Computed values

DD-r2SCAN + one-dimensional multiphonon theory with HSE06 coupling run on monoclinic HfO2 (P2_1/c), Li_Hf, net spin 1 μB at charge 0 and 0 μB at charge -1 (remark: the host also self-traps holes; from an extrapolated curve; near or past the s-wave limit, so it only shows fast capture; such values missed their lab check badly, and real capture can be far faster) finished: hole capture cross-section σ_p at 300 K via direct multiphonon emission, defect charge q = -1 before capture = 4e-13 cm²
HISS + one-dimensional multiphonon theory with HSE06 coupling run on wurtzite GaN (P63mc), vacancy of Ga next to interstitial H, net spin 2 μB at charge 0 and 1 μB at charge -1 (remark: the spin is unsure; from an extrapolated curve; other routes probably dominate; such values missed their lab check badly, and real capture can be far faster) finished: hole capture cross-section σ_p at 300 K via direct multiphonon emission, defect charge q = -1 before capture = 1e-17 cm²
r2SCAN + one-dimensional multiphonon theory with HSE06 coupling run on beta-Si3N4, Si_N, on the N site with 3 Si neighbours at a mean 1.74 Å, net spin 1 μB at charge 0 and 0 μB at charge -1, in a metastable form at charge 0 (remark: one charge is never the lowest (negative U); such values missed their lab check badly, and real capture can be far faster) finished: electron capture cross-section σ_n at 300 K via direct multiphonon emission, defect charge q = 0 before capture = 6.6e-23 cm²
HSE06 + one-dimensional multiphonon theory run on 4H-SiC (P63mc), Tc on Si's site, on the hexagonal site of Si, net spin 1 μB at charge 0 and 0 μB at charge -1 (remark: other routes probably dominate; such values missed their lab check badly, and real capture can be far faster) finished: electron capture cross-section σ_n at 300 K via direct multiphonon emission, defect charge q = 0 before capture = 3.4e-18 cm², electron capture cross-section σ_n at 150 K via direct multiphonon emission, defect charge q = 0 before capture = 3.8e-18 cm², electron capture cross-section σ_n at 450 K via direct multiphonon emission, defect charge q = 0 before capture = 3.9e-18 cm², nonradiative electron capture coefficient at 300 K, direct multiphonon emission, for a center initially in charge state 0 = 6.7e-11 cm³/s, E_a of the electron capture cross section around 300 K, defect initially in charge state 0 = 0.00 eV
DD-r2SCAN + one-dimensional multiphonon theory with HSE06 coupling run on InGaZnO4 (P2/m), vacancy of O next to a vacancy of Zn, with its cations ordered, on the O site with 2 Ga + 2 Zn neighbours at a mean 1.99 Å, net spin 1 μB at charge +1 and 0 μB at charge 0 (remark: one charge is never the lowest (negative U); the carrier changes its orbital on the way; from an extrapolated curve; near or past the s-wave limit, so it only shows fast capture; such values missed their lab check badly, and real capture can be far faster) finished: hole capture cross-section σ_p at 300 K via direct multiphonon emission, defect charge q = 0 before capture = 4.5e-14 cm²
HISS + one-dimensional multiphonon theory with HSE06 coupling run on ZnO, (V_O–V_O) defect complex, net spin 1 μB at charge +3 and 0 μB at charge +2 (remark: one charge is never the lowest (negative U); the pair isn't bound at some charges; the repulsion is overstated; depends on where the coupling is taken; such values missed their lab check badly, and real capture can be far faster) finished: hole capture cross-section σ_p at 300 K via direct multiphonon emission, defect charge q = +2 before capture = 1.2e-21 cm²
HISS + one-dimensional multiphonon theory with HSE06 coupling run on bixbyite In2O3, Sc_In, on the In site with 6 O neighbours at a mean 2.19 Å, net spin 1 μB at charge +1 and 0 μB at charge 0 (remark: other routes probably dominate; such values missed their lab check badly, and real capture can be far faster) finished: electron capture cross-section σ_n at 300 K via direct multiphonon emission, defect charge q = +1 before capture = 1.4e-20 cm²
r2SCAN + one-dimensional multiphonon theory with HSE06 coupling run on α-quartz SiO2 (P3_221), V_O, net spin 0 μB at charge 0 and 1 μB at charge -1 (remark: the same atoms are lower as another defect; one charge would lose its carrier to a band; from an extrapolated curve; such values missed their lab check badly, and real capture can be far faster) finished: electron capture cross-section σ_n at 300 K via direct multiphonon emission, defect charge q = 0 before capture = 1.2e-24 cm²
r2SCAN + one-dimensional multiphonon theory with HSE06 coupling run on monoclinic ZrO2, Ru_Zr, net spin 2 μB at charge 0 and 1 μB at charge -1 (remark: from an extrapolated curve; such values missed their lab check badly, and real capture can be far faster) finished: electron capture cross-section σ_n at 300 K via direct multiphonon emission, defect charge q = 0 before capture = 1.2e-18 cm²
HSE06 + one-dimensional multiphonon theory run on monoclinic Ga2O3, N_i, net spin 2 μB at charge +1 and 1 μB at charge 0, in a metastable form at charge +1 (remark: other routes probably dominate; depends on where the coupling is taken; such values missed their lab check badly, and real capture can be far faster) finished: electron capture cross-section σ_n at 300 K via direct multiphonon emission, defect charge q = +1 before capture = 2e-15 cm², electron capture cross-section σ_n at 150 K via direct multiphonon emission, defect charge q = +1 before capture = 2.7e-15 cm², electron capture cross-section σ_n at 450 K via direct multiphonon emission, defect charge q = +1 before capture = 1.7e-15 cm², nonradiative electron capture coefficient at 300 K, direct multiphonon emission, for a center initially in charge state +1 = 4.5e-08 cm³/s, E_a of the electron capture cross section around 300 K, defect initially in charge state +1 = -0.01 eV
DD-r2SCAN + one-dimensional multiphonon theory with HSE06 coupling run on diamond cubic Si (Fd-3m), Ti on Si's site, net spin 0 μB at charge 0 and 1 μB at charge -1 (remark: from an extrapolated curve; other routes probably dominate; such values missed their lab check badly, and real capture can be far faster) finished: electron capture cross-section σ_n at 300 K via direct multiphonon emission, defect charge q = 0 before capture = 4e-17 cm²
HISS + one-dimensional multiphonon theory with HSE06 coupling run on hexagonal La2O3 (P-3m1), V_O, on the O site with 6 La neighbours at a mean 2.73 Å, net spin 0 μB at charge +2 and 1 μB at charge +1, in a metastable form at charge +2 (remark: from an extrapolated curve; other routes probably dominate; depends on where the coupling is taken; such values missed their lab check badly, and real capture can be far faster) finished: electron capture cross-section σ_n at 300 K via direct multiphonon emission, defect charge q = +2 before capture = 1.8e-18 cm²
r2SCAN + one-dimensional multiphonon theory with HSE06 coupling run on alpha-Al2O3, O_i, net spin 1 μB at charge -1 and 0 μB at charge -2 (remark: one charge is never the lowest (negative U); the carrier changes its orbital on the way; other routes probably dominate; depends on where the coupling is taken; such values missed their lab check badly, and real capture can be far faster) finished: electron capture cross-section σ_n at 300 K via direct multiphonon emission, defect charge q = -1 before capture = 1.1e-21 cm²
r2SCAN + one-dimensional multiphonon theory with HSE06 coupling run on AlN, V_Al, net spin 2 μB at charge -1 and 1 μB at charge -2 (remark: from an extrapolated curve; other routes probably dominate; such values missed their lab check badly, and real capture can be far faster) finished: hole capture cross-section σ_p at 300 K via direct multiphonon emission, defect charge q = -2 before capture = 8.4e-21 cm²
DD-r2SCAN + one-dimensional multiphonon theory with HSE06 coupling run on Ge, Rh_Ge, net spin 0 μB at charge +1 and 1 μB at charge 0 (remark: the carrier changes its orbital on the way; from an extrapolated curve; other routes probably dominate; such values missed their lab check badly, and real capture can be far faster) finished: electron capture cross-section σ_n at 300 K via direct multiphonon emission, defect charge q = +1 before capture = 5.6e-19 cm²
DD-r2SCAN + one-dimensional multiphonon theory with HSE06 coupling run on C (Fd-3m), Os on C's site, net spin 0 μB at charge 0 and 1 μB at charge -1 (remark: from an extrapolated curve; such values missed their lab check badly, and real capture can be far faster) finished: electron capture cross-section σ_n at 300 K via direct multiphonon emission, defect charge q = 0 before capture = 1.1e-14 cm²